Simulation summary

Formula & Space group & System & Functional & Remark & Result \\
\hline
bare Ir(111) & - & reaction SiH3* → SiH2* + H* (further dissociation; following SiH4 → SiH3* + H*; the grafted Si is bonded to three Ir of the surface), 1.02 nm² cell & r²SCAN+rVV10 & a ligand had already left the adsorbed group, unlike in the equation; the starting fragment isn't quite the equation's & zero-point correction to the reaction energy -0.05 eV \\
gas-phase ion-pair formation e⁻ + CF3SO3H → CF3SO2⁺ (as loosely held pieces) + OH⁻ + e⁻ & - & parent molecule: trifluoromethanesulfonic acid & PBE0-D3(BJ)//ωB97X-D3(BJ) & not checked against measurements & thermochemical threshold energy at 0 K 11.64 eV \\
the Σ7 (321)[-111] symmetric tilt grain boundary in fcc Al & - & pulled along its normal at 0 K with the lateral lattice held, 52-site bicrystal 4.9 Å across at its narrowest with boundaries 14 Å apart, 450 eV cutoff, strain counted from the clean bicrystal's length & r2SCAN meta-GGA & not fully relaxed & radius of the largest void, to the nearest nucleus (at 18% strain) 2.9 Å; largest lateral slip between neighbouring atoms (at 18% strain) 1.7 Å \\
Mo(CO)₆/α-cristobalite SiO₂(101), single-silanol density 4.9 nm⁻² & - & undissociated, 0.61 molecules/nm² & RPBE-D3//r²SCAN+rVV10 & the same calculation in r2SCAN+rVV10 missed its lab check & adsorption energy (negative if bound) -0.47 eV \\
the gas-phase reaction AlH3(N(CH3)3) → AlH3 + N(CH3)3 & - & - & a collision-limit estimate on PBE0-D3(BJ) with Lindemann falloff & not checked against measurements & log10 of an upper bound on the rate constant in s⁻¹ (300 °C, in 100 Pa of N2) 4.2 \\
Si (silicon) & - & point defect $\mathrm{Rh_{Si}}$, lowest-energy configuration for each charge state & HSE06 hybrid DFT & - & change in formation energy at a hydrostatic volume change of -1.5% (charge +1, Fermi level at the valence band top) -31 meV; change in formation energy at a hydrostatic volume change of +1.5% (charge +1, Fermi level at the valence band top) 30 meV; change in formation energy at -2% biaxial strain in the (001) plane in the most favourable orientation (charge +1, Fermi level at the valence band top) 25 meV; change in formation energy at +2% biaxial strain in the (001) plane in the most favourable orientation (charge +1, Fermi level at the valence band top) 204 meV; change in formation energy at -1% strain under uniaxial stress along [110] in the most favourable orientation (charge +1, Fermi level at the valence band top) 59 meV; change in formation energy at +1% strain under uniaxial stress along [110] in the most favourable orientation (charge +1, Fermi level at the valence band top) 49 meV \\
first transition state in the aqueous oxidation of the Si-H bond of Si(OH)-H on an edge of a ten-atom cage cut from silicon and capped with H, as on a (100) face (a cluster model of silicon) by H2O2 & - & 3 further explicit waters, etchant at 1 mol/L, multistep oxidation; at this point: Si-O forms and H transfer & ωB97M-V/SMD//B3LYP-D4 & - & Si-H Wiberg bond order (bond to the leaving group) 0.79; intrinsic atomic orbital charge on the central Si 0.78 e; intrinsic atomic orbital charge on the leaving H -0.25 e; Si-O Wiberg bond order (forming bond) 0.33 \\
product adduct of the vapor-phase abstraction step MoCl$_{5}$ + SiCl$_{3}$ → MoCl$_{4}$ + SiCl$_{4}$ & - & spin triplet & ωB97X-D3(BJ) & - & Mo-Cl distance (bond that the reaction breaks) 2.82 Å; Mo-Cl Mayer bond order (bond that the reaction breaks) 0.27; Si-Cl distance (bond that the reaction forms) 2.06 Å; Si-Cl Mayer bond order (bond that the reaction forms) 1.07 \\
a-HfO$_{2}$ (6.7 OH/nm²) & - & reaction C4H10O3P* + H2 → BuPO3H2 + H* at a full inhibitor layer of butylphosphonic acid (bound by BuPO3H2 + OH* → PC4H10O3* + H2O; 3.3 per nm²), lateral cell area 1.19 nm², under 10 Pa of gas & transition-state theory on rev-vdW-DF2//r²SCAN+rVV10 & r2SCAN+rVV10 missed its lab check on layers' densities and losses; one patch of a glass that a learned potential made & Arrhenius activation energy of the reaction from the adsorbed state (250 °C) 1.93 eV; log10 of the rate constant of the reaction from the adsorbed state in s⁻¹ (250 °C) -10.1; log10 of the reaction probability per collision (250 °C) -28.3 \\
gas-phase dissociative ionization e⁻ + dmamp → CH2NMe2 + Me2CO⁺ + 2 e⁻ & - & parent molecule: 1-dimethylamino-2-methyl-2-propoxyl radical & B2GP-PLYP-D3(BJ)//ωB97X-D3(BJ) & not checked against measurements & thermochemical threshold energy at 0 K 9.18 eV \\
intermediate in the gas-phase formation of MoClF$_{4}$ and Al(CH$_{3}$)$_{2}$F from MoF$_{5}$ and Al(CH$_{3}$)$_{2}$Cl via ligand exchange & - & doublet, with both the old and the new bonds & PW6B95-D3(BJ)//ωB97X-D3(BJ) (ωB97X-V for some structures) & not checked against measurements & enthalpy at 298 K relative to the separated reactants -147.8 kJ/mol \\
amorphous In-Ga-Zn oxide (In:Ga:Zn = 2:1:1) & - & Ga atom (bonded to 4 O; 2.52 Å from the defect) at an O vacancy holding one H (charge +1; as H on metal; the missing O was bonded to 2 Ga and 1 Zn; nearest metals Ga at 1.8 Å, Zn at 1.9 Å, Ga at 2.6 Å, Ga at 2.7 Å and Ga at 3.7 Å) & HSE06 on r²SCAN geometries & such values missed their lab check; a learned potential made the glass & quadrupole coupling C_Q of ⁷¹Ga 34.4 MHz \\
the gas-phase dissociative electron attachment e⁻ + GaCl2Br → GaClBr + Cl⁻ & - & - & CCSD(T)//ωB97X-D3(BJ) & not checked against measurements & thermochemical threshold energy at 0 K 0.60 eV \\
Σ33 (225)[1-10] symmetric tilt grain boundary in rock-salt TiN & - & - & r2SCAN meta-GGA & not checked against measurements & work of separation 2.68 J/m² \\
reaction Mo(CH$_{2}$CHCH$_{2}$)* + O* → Mo(CH$_{2}$CCH$_{2}$)* + OH* on the Mo(321) surface & - & - & rev-vdW-DF2 & this method missed its lab check & activation barrier from the separately adsorbed reactants 1.55 eV \\
CuAl$_{2}$ (copper dialuminide) & I4/mcm & Ir in solid solution, Δμ$_{i}$ ≤ 0 and vacancy E$_{f}$ ≥ 0 as the only bounds on the rich limits, no limits from other compounds & r2SCAN meta-GGA & this method missed its lab check; this route is in doubt & equilibrium activation energy of diffusion by Al vacancies, from its most stable site (Cu-rich) 2.95 eV; equilibrium activation energy of diffusion by Al vacancies, from its most stable site (Al-rich) 3.92 eV \\
Cs–Lu pair (neutral atoms, isolated) & - & classical trajectories on the repulsive branch of the lowest potential curve found, Lu impinging on stationary Cs, laboratory impact energy & scalar-relativistic r²SCAN & not checked against measurements & nuclear stopping cross section (at 232 eV) 675 eV Å²; nuclear stopping cross section (at 695 eV) 1270 eV Å²; nuclear stopping cross section (at 2316 eV) 2380 eV Å²; nuclear stopping cross section (at 6949 eV) 4010 eV Å² \\
an O vacancy in amorphous In-Ga oxide (In:Ga = 3:1) & - & 180-atom sample no. 6 & HSE06 (relaxed in HSE06) + transition-state theory with r²SCAN prefactors & a learned potential made the glass; not checked against measurements; corrected for the glass's own relaxation & activation energy of the defect's diffusivity (charge +2, 100 to 400 °C) 1.28 eV; log10 of the diffusivity's Arrhenius prefactor in cm²/s (charge +2, 100 to 400 °C) -0.5 \\
unmodified β-Ga$_{2}$O$_{3}$(010) surface & - & ligand transfer O* + SOCl2 → O-SOCl* + Cl*, which hands Cl to a top Ga atom (originally bonded to 3 O), in-plane supercell area: 1.37 nm2 & HSE06-D3(BJ)//r²SCAN+rVV10 & not checked against measurements; a barrierless path may exist; the surface is metastable, as it has a lower form & activation barrier (from the adsorbed state) 0.06 eV; transition-state energy (relative to the separated reactants) -1.19 eV; reverse barrier 2.10 eV \\
polar orthorhombic (Pca21) ZrO2 & - & (111) film at -2% biaxial strain, lowest unconstrained path found for polarization reversal in 32 formula units & HSE06 on r²SCAN+rVV10 geometries & not checked against measurements & switching barrier 28.8 meV per formula unit \\
reaction WCl$_{5}$* + Al* → WCl$_{4}$* + AlCl* on the W(110) surface & - & - & harmonic transition-state theory on r²SCAN+rVV10//rev-vdW-DF2 & the same calculation in rev-vdW-DF2 missed its lab check on barriers; only an estimate, as no saddle converged & log10 of the forward rate constant in s⁻¹ (200 °C, per site at unit coverages) 10.6; log10 of the forward rate constant in s⁻¹ (300 °C, per site at unit coverages) 10.9; log10 of the forward rate constant in s⁻¹ (400 °C, per site at unit coverages) 11.1; log10 of the backward rate constant in s⁻¹ (300 °C, per site at unit coverages) 3.6 \\
peroxide defect formed by hole self-trapping (charge state +2) in amorphous In-Ga-Zn-O (In:Ga:Zn = 2:1:2) & - & on atoms within a few Å of an O site at the top of the valence band, originally bonded to In at 2.06 Å, In at 2.08 Å, Zn at 2.09 Å, Zn at 2.20 Å & HSE06 hybrid DFT & a learned potential made the glass; not checked against measurements, and a related check on crystals missed; a single hole may be bound too weakly; one site in one model; a lower form of another sort isn't counted & effective correlation energy U -0.48 eV \\
β-Si$_{3}$N$_{4}$(0001) surface with OH and NH densities of 6.0 and 6.0 nm⁻², respectively & - & bis(2,4-dimethylpentadienyl)ruthenium adsorbed, 1.50 nm² periodic slab model & transition-state theory on HSE06-D3(BJ)//r²SCAN+rVV10 & not checked against measurements; the slab has a lower form & Arrhenius activation energy of molecular desorption (250 °C) 0.83 eV; log10 of the rate constant of molecular desorption in s⁻¹ (150 °C) 7.8; log10 of the rate constant of molecular desorption in s⁻¹ (250 °C) 9.7; log10 of the rate constant of molecular desorption in s⁻¹ (350 °C) 11.0; log10 of the rate constant of molecular desorption in s⁻¹ (450 °C) 11.9 \\
amorphous In$_{2}$O$_{3}$ with one O atom replaced by N & - & at an O position whose bonds to In were 2.10, 2.18, 2.21 and 2.22 Å long before the defect was created & HISS & a learned potential made the glass; not checked against measurements, and a related check on crystals missed; one site in one model & reaction energy of filling the O vacancy (negative if favourable) (from ½N2, charge +2 when empty and -1 when filled, Fermi level at the conduction band minimum) 1.19 eV \\
amorphous multicomponent oxide with In, Ga and Zn cations in a mole ratio of 1:2:1 & - & O atom (bonded to 1 Ga and 3 Zn; 2.89 Å from the defect) at an O vacancy holding one H (charge +1; as H on metal; the missing O was bonded to 1 In, 1 Ga and 1 Zn; nearest metals Ga at 1.7 Å, Zn at 1.9 Å, In at 2.9 Å, Zn at 3.5 Å and Ga at 3.5 Å) & LAK on r²SCAN geometries & such values missed their lab check; a learned potential made the glass; includes a lasting rearrangement of the glass & quadrupole coupling C_Q of ¹⁷O 0.81 MHz \\
Zr-substituted Pca2₁ HfO$_{2}$, 25% of cation sites & - & zero stress, single Hf$_{24}$Zr$_{8}$O$_{64}$ SQS, lowest-energy unconstrained switching path found, 32 f.u. reversed & HSE06 on r²SCAN+rVV10 geometries & not checked against measurements & switching barrier 70.0 meV per formula unit \\
InGaZnO$_{4}$ (IGZO) & P2/m & point defect $\mathrm{Co_{Ga}}$, Ga and Zn ordered in rows, charge +1, spin 3/2, about Cs symmetry, nucleus: O with 1 Co at 1.86 Å, 2 Zn at 2.01 Å and 1 Ga at 2.16 Å, 1.86 Å from the atom with the most spin & r²SCAN on HSE06 geometries & the ground state is unsure; the sign means little, as η is near 1 & quadrupole coupling eQVzz/h of ¹⁷O -3.89 MHz \\
NbP (niobium phosphide) & I4$_{1}$md & freestanding (112) thin film (t = 0.66 nm), thickness: 6 atomic layers, surfaces: nonequivalent, top termination: Nb & PBEsol on rescaled r²SCAN geometries & this method missed its lab check on elements' work functions & work function (mean of the top and bottom faces) 4.20 eV \\
AlN(10-10), with one NH2 on each top Al and one H on each top N & - & reaction N-AlMeCl* + NH3 → N-AlCl(NH2)* + CH4 (co-reactant's ligand exchange; following N-H* + AlMe2Cl → N-AlMeCl* + CH4; the grafted Al is bonded to one N and one NH2 of the surface), 0.93 nm² cell & transition-state theory on rev-vdW-DF2//r²SCAN+rVV10 & r2SCAN+rVV10 missed its lab check on barriers & log10 of the rate of crossing the barrier in s⁻¹ (from the gas at 1 Torr, per free site, 100 °C) -12.6; log10 of the rate of crossing the barrier in s⁻¹ (from the gas at 1 Torr, per free site, 200 °C) -9.3; log10 of the rate of crossing the barrier in s⁻¹ (from the gas at 1 Torr, per free site, 300 °C) -7.2; log10 of the rate of crossing the barrier in s⁻¹ (from the gas at 1 Torr, per free site, 400 °C) -5.7; log10 of the rate constant of crossing the barrier in s⁻¹ (from the adsorbed state, 100 °C) -5.9; log10 of the rate constant of crossing the barrier in s⁻¹ (from the adsorbed state, 200 °C) -1.9 \\
interstitial H near the interface of HfO2/SiO2 on Si0.75Ge0.25(001) strained to Si & - & 6.6 Å into the Si0.75Ge0.25 from interface 4, the lower (001) face of Si0.75Ge0.25 against SiO2, bonded to 2 Si at charge +1, bonded to 1 Si at charge -1 & HSE06 hybrid DFT & one site in one model; this method missed its lab check; includes rebonding & mass-weighted displacement ΔQ between the charge states (+1/-1) 5.9 amu^½ Å \\
Si–O bond-breaking reaction of water with SiF$_{3}$-OSiH$_{3}$ (a cluster mimicking SiO$_{2}$) promoted by aqueous ethane-1,2-diamine & - & extra explicit waters: 3, etchant: 1 M, mechanism: associative, path: alternative to the lowest found & ωB97M-V/SMD//B3LYP-D4 & this method missed its lab check; rough, as a constrained structure stands in for a saddle & Gibbs energy barrier at 25 °C (largest rise from the reactants or any minimum reached first) 39.0 kJ/mol \\
cubic rocksalt (B1) AlN with 20.8% scandium substitution on the cation sublattice & - & σ = 0, single SQS configuration, Al$_{38}$Sc$_{10}$N$_{48}$ & DFT-LDA & - & lattice constant a 4.117 Å \\